At the r2SCAN+rVV10+SOC level, Pb_Li in LiCdPSe4 (I-4) (sublattice concentration 1/5) (remark: doubtful: it includes the strain energy of another functional's geometry) shows a substitution energy of 3.32 eV.
At the r2SCAN+rVV10 level, Ir3Ni4 (I4/mmm) shows a density of states within about 0.4 eV of the Fermi level of 1.396 states/eV per atom.
According to DFT (r2SCAN), YAgSe2(100) (P-421m) (16.6 Å thick film) has an ionization energy of 6.05 eV.
At the hybrid DFT (HSE06) level, Fe2Pt4Ni3 (C2/m) (remark: doubtful: it includes the strain energy of another functional's geometry) shows a formation energy of -0.42 eV/atom.
At the DFT (r2SCAN) level, Pt_Ir in CrFe4Ir (F-43m) (sublattice concentration 1/4) shows a substitution energy of -0.37 eV.
According to r2SCAN+SOC, Pb2CdSTe2(11-20) (P-3m1) (10.8 Å thick film) (remark: doubtful: it includes the strain energy of another functional's geometry) has a surface energy of 0.25 J/m2.
At the WC+SOC level, CsRbAgP (Ama2) shows a hole mass (harmonic mean over directions) of 1.716 m_e.
According to HISS+SOC, the (101) surface of ScTe4 (P4/mcc) (9.7 Å film) has a calculated smallest direct gap of 1.169 eV.